| Compound | Symmetry | Method | Elastic tensor component C44 [GPa] | ν (Hill average) | Empirical Vickers hardness estimate [GPa] | Polycrystalline longitudinal sound velocity [km/s] | Polycrystalline shear wave velocity [km/s] | Debye temperature Θ_D from the average sound velocity [K] |
|---|---|---|---|---|---|---|---|---|
| AlGa3In2P6 | P3m1, no. 156 | SevenNet-0+D3(BJ) (machine-learned potential) | 22.68 | 0.342 | 4.004 | 5.168 | 2.535 | 303.2 |